When Ga2Al3P4As (Imm2) is calculated with DFT-PBEsol, the computed min. direct gap is 1.439 eV. When trigonal SnPb2STe2 (P3m1) (at 6 gigapascals) is calculated with hybrid DFT (HSE06), the computed min. direct gap is 0.438 eV. We ran hybrid DFT (HSE06) on tetragonal ScInB2P4 (I-42m) and found that its computed min. direct gap is 0.647 eV. When orthorhombic Mg2BaO3 (Immm) (at 8 gigapascals) is calculated with hybrid DFT (HSE06), the computed min. direct gap is 5.154 eV. When orthorhombic ordered Cd0.4Zn0.6S0.6Se0.4 (Imm2) is calculated with DFT (LDA), the computed min. direct gap is 0.986 eV. We ran HSE12 on tetragonal CaH2 (P42/mnm) and found that its computed min. direct gap is 4.444 eV. We ran PBEsol+U on rhombohedral AlZnScO4 (R3m) (under uniaxial strain of -3.6% in the [0001] direction) and found that its computed min. direct gap is 3.698 eV. We ran HISS on BaSeO3 (P21/m) and found that its computed min. direct gap is 5.916 eV. When cubic SiN2 (Pa-3) (under uniaxial strain of -2% in the [111] direction) is calculated with hybrid DFT (HSE06), the computed min. direct gap is 7.288 eV. When rhombohedral AlGaMgO4 (R3m) is calculated with hybrid DFT (HSE06), the computed min. direct gap is 4.851 eV. When LiCaCoH6 (F-43m) is calculated with SCAN0, the computed min. direct gap is 6.092 eV. We ran SCAN on orthorhombic Ga2STe2 (Imm2) and found that its computed min. direct gap is 1.776 eV. When monoclinic ordered CdSiP0.5Sb0.5As (C2) (under uniaxial strain of +2% in the [010] direction) is calculated with hybrid DFT (HSE06), the computed min. direct gap is 1.203 eV, the E_strain is 2.093 meV/atom and the axial stress under uniaxial loading (tensile positive) is 1.381 GPa. When Al5AsSb4 (Imm2) (at 1 GPa) is calculated with DFT (r2SCAN), the computed min. direct gap is 1.240 eV. We ran hybrid DFT (HSE06) on trigonal V2HfBaO8 (P-3m1) and found that its computed min. direct gap is 4.573 eV. We ran optB88-vdW on InGaSSe (P63mc) (+1.5% shear strain between [1-100] and [0001]) and found that its computed min. direct gap is 0.732 eV. When trigonal Cu2Cd2Ca3As4 (P-3m1) is calculated with SCAN, the computed min. direct gap is 0.456 eV. When orthorhombic CdCa3O4 (Pmmm) (-1.5% (001) biaxial strain) is calculated with DD-r2SCANH, the computed min. direct gap is 5.478 eV. We ran DFT-PBEsol on TaNiGa (F-43m) (+2% biaxial strain in the (001) plane) and found that its computed min. direct gap is 0.167 eV. When trigonal Zn4Mg2Se5Te (P3m1) is calculated with hybrid DFT (HSE06), the computed min. direct gap is 1.636 eV and the hole effective mass (harmonic mean over directions) is 0.342 mₑ. When rhombohedral IrCsTe2 (R-3m) is calculated with DFT (LDA), the computed min. direct gap is 0.858 eV. We ran hybrid DFT (HSE06) on monoclinic ordered Sc0.4In0.4Ga0.2N (C2/m) and found that its computed min. direct gap is 2.711 eV. When spinel Ga2ZnO4 is calculated with hybrid DFT (HSE06), the computed min. direct gap is 4.590 eV. We ran DD-r2SCANH on tetragonal ScSr2SbO6 (I4/m) ((110)-plane biaxial strain: +1.6%, cell clamped out of plane) and found that its computed min. direct gap is 6.568 eV.